At the DFT-PBEsol level, the (010) surface of Nb4W3 (space group Cm) (6.4 Å film) shows a WF of 4.04 eV.
According to DFT-PBEsol, the (010) surface of V4Pd (space group Fmmm) (8.5 Å film) has a WF of 4.88 eV.
According to r2SCAN+SOC, a (10-10)-oriented HfRh3Ge2 surface (space group No. 194) (7.3 Å thick film) has a WF of 4.70 eV.
At the DFT-PBEsol level, the (100) surface of YPd3Au4 (space group I4/mmm) (8.1 Å film) shows a WF of 4.63 eV.
At the DFT-PBEsol level, the (11-20) surface of Hf4C2AsTe (space group P-6m2) (6.9 Å film) shows a WF of 4.00 eV.
At the DFT (r2SCAN) level, a (110)-cut slab of W2IrRh (approx. thickness 8 Å, Ni instead of the outermost Rh) shows a WF of 4.65 eV.
According to DFT (r2SCAN), a (010)-oriented SrZn2InGa surface (space group No. 44) (8.7 Å thick film) has a WF of 3.65 eV.
At the DFT (r2SCAN) level, a (100)-oriented MgVGe surface (space group No. 129) (5.7 Å thick film) (remark: doubtful) shows a WF of 4.13 eV.
According to hybrid DFT (HSE06), a (10-10)-oriented La2Zn6Ge3 surface (space group No. 189) (6.6 Å thick film) has a WF of 3.25 eV.
According to DFT-PBEsol, a (001)-oriented Hf2CrN3 surface (space group No. 71) (9.2 Å thick film) has a WF of 3.52 eV.
At the DFT (r2SCAN) level, a (010)-oriented La2PdIn2 surface (space group No. 12) (4.0 Å thick film) shows a WF of 3.33 eV.
According to DFT (LDA), a (001)-cut slab of RhSb (approx. thickness 10 Å, Bi instead of the outermost Sb) has a WF of 4.49 eV.
At the HISS level, a (001)-oriented EuPtGe surface (space group No. 198) (12.9 Å thick film) shows a WF of 3.75 eV.
According to HSEsol, a (110)-oriented Ni2AuCu surface (space group No. 99) (7.7 Å thick film) (remark: doubtful) has a WF of 4.50 eV.
At the DFT (r2SCAN) level, a (001)-oriented Y2HfN3 surface (space group No. 139) (14.1 Å thick film) shows a WF of 2.21 eV.
According to MS-PBEl, a (111)-oriented Mg6Ga2N surface (space group No. 225) (14.9 Å thick film) has a WF of 3.84 eV.